Compound	Space group	Theory	Conduction-band effective mass [m₀]
NaIn2BiI6	R3	DFT (PBEsol)	0.82